Computed values

PBE run on nickel silicide NiSi, slab cut parallel to the (001) plane, about 8 Å thick, with Al for the outermost Si finished: E_vac − EF = 3.97 eV
PBE run on (10-10)-oriented alpha-NiS surface, 6.0 Å film finished: E_vac − EF = 5.39 eV
PBE run on Fe-Pt-Ni compound Fe₂PtNi in C2/m, (010) surface plane, 5.4 Å film finished: E_vac − EF = 4.50 eV
r2SCAN run on nickel copper oxide NiCuO₄ in Imma, (110) surface plane, 4.0 Å film finished: E_vac − EF = 6.81 eV
LDA run on Ag-Pd-Sn compound Ag₂PdSn in Pmmn, (100) surface plane, 9.3 Å film finished: E_vac − EF = 4.95 eV
PBEsol run on Rh-Cu-Al compound RhCuAl₄ in I422, (100) surface plane, 6.0 Å film finished: E_vac − EF = 4.35 eV
PBE run on lithium iron arsenide LiFeAs in P4/nmm, (100) surface plane, 9.3 Å film (remark: doubtful) finished: E_vac − EF = 4.17 eV
PBE run on NbVN2 in P-6m2, (11-20) surface, 5.7 Å film finished: E_vac − EF = 3.97 eV
rev-vdW-DF2 run on (001)-oriented rock salt TiN surface in Fm-3m, 10.6 Å film finished: E_vac − EF = 3.23 eV; vs experimental value: TiN (Fm-3m): work function = 3.74 eV
PBE run on B20 CoGe in P213, (001) surface, 6.9 Å film (remark: doubtful) finished: E_vac − EF = 4.46 eV
PBEsol run on RhPtAl2 in P4/mmm, (110) surface, 4.4 Å film finished: E_vac − EF = 4.96 eV
PBEsol run on CoMnN2 in R3m, (11-20) surface, 4.5 Å film (remark: doubtful) finished: E_vac − EF = 5.06 eV
PBE run on La-Ni-Zn compound LaNiZn in P-62m, (10-10) surface plane, 12.3 Å film finished: E_vac − EF = 2.07 eV
LDA run on InGaNSb in R3m, (11-20) surface, 5.8 Å film (remark: doubtful) finished: E_vac − EF = 4.84 eV
RPBE run on (0001)-oriented Ni3Sn-type Mg₀.₇₅Cd₀.₂₅ surface, 5.1 Å film finished: E_vac − EF = 3.18 eV
r2SCAN run on MoSSe, Cl substituting for S in a sheet, under +1% of biaxial strain in its plane, 1 in 12 (remark: doubtful) finished: E_vac − EF = 3.78 eV
PBEsol run on Ru-Ir compound RuIr₂ in P-3m1, (0001) surface plane, 20.1 Å film finished: E_vac − EF = 5.41 eV
PBE run on Pd, slab cut parallel to the (311) plane, about 10 Å thick finished: E_vac − EF = 4.78 eV
PBEsol run on Fe-Co-Pt compound FeCoPt in Imm2, (100) surface plane, 5.3 Å film finished: E_vac − EF = 4.68 eV
PBEsol run on BN, O substituting for N in a sheet, 1 in 16 finished: E_vac − EF = 1.43 eV
PBEsol run on Hf3Zr2C5 in Immm, (010) surface, 6.9 Å film finished: E_vac − EF = 3.97 eV
PBE+rVV10L run on (11-20)-oriented ZrSiC₂ surface in R3m, 4.9 Å film finished: E_vac − EF = 3.66 eV
PBE+D3(BJ) run on WMoTe4 in Pmn21, sheet, 1 layer finished: E_vac − EF = 4.39 eV
vdW-DF run on lithium iron zinc arsenide LiFe₂ZnAs₂ in Pmma, (110) surface plane, 3.8 Å film (remark: doubtful) finished: E_vac − EF = 4.21 eV